Simulation summary

Si4CSn3 in Pm was studied in DFT-PBEsol, where its volume equals 22 Å³/atom.
MgAl2CGe in P3m1 was studied in PET-OMAD-S (machine-learned potential), where its volume equals 15 Å³/atom.